Task: estimate the ωB97X-D3(BJ) result for gaseous Ni(PF3)3 (name: tris(trifluorophosphine)nickel).
Answer: center–ligand internuclear distance R(Ni–P) 2.086 Å, smallest phosphorus–nickel–phosphorus angle 118 deg and largest phosphorus–nickel–phosphorus bond angle 121 deg

Task: estimate the ωB97X-D3(BJ) result for gaseous Ni(PF3)3⁻ (doublet, anion of: tris(trifluorophosphine)nickel).
Answer: center–ligand internuclear distance R(Ni–P) 2.025 Å, smallest phosphorus–nickel–phosphorus angle 120 deg and largest phosphorus–nickel–phosphorus bond angle 121 deg

Q: What does ωB97X-D3(BJ) give for gaseous Ni(PF3)⁺ (doublet, cation of: (trifluorophosphine)nickel)?
A: The nickel–phosphorus distance is 2.230 Å.